Calculated properties

Au2Pb/ZnTe (110) by r²SCAN with HSE06 band edges (remark: this method failed its lab check) -> n-type Schottky barrier 1.26 eV, p-type Schottky barrier 0.70 eV
Al2O3 (0001) (R-3c)/MoTe2 (0001) (P6_3/mmc) by r²SCAN+rVV10 with HSE06 band edges -> valence-band offset (Al2O3 minus MoTe2) -1.89 eV, conduction-band offset (Al2O3 minus MoTe2) 5.10 eV
SrPd2 (100) (Fd-3m) on top of LuMg (100) (Pm-3m) by r²SCAN+rVV10 -> ideal work of separation (W_sep) 3.06 J m-2, d_min (film–substrate) 2.50 Å, CPD 0.62 eV
In0.375Ga0.625As0.375P0.625/GaAs heterojunction on GaAs(110) by HSE06 + spin-orbit coupling -> conduction-band offset (GaAs minus In0.375Ga0.625As0.375P0.625) -0.054 eV, valence-band offset (In0.375Ga0.625As0.375P0.625 minus GaAs) -0.221 eV, calculated Eg(In0.375Ga0.625As0.375P0.625) 1.579 eV, calculated Eg(GaAs) 1.304 eV